DFT results

Q: What does B3LYP-D4/C-PCM with no outer waters give for C₃H₅O₃⁻ in aqueous solution (singlet, protonated at alcohol O; ligand, in any protonation state: L-lactate)?
A: The length of the O–H bond to the most positive H atom is 0.980 Å and the vibrational zero-point energy is 213.9 kJ/mol.